First-principles data

Within r2SCAN+rVV10, a single Zn adatom on two layers of pseudomorphic Zn on Cu(111) (remark: not checked against measurements; the added element's arrangement is assumed) is found to have a hopping barrier along the easiest diffusion direction of 0.008 eV.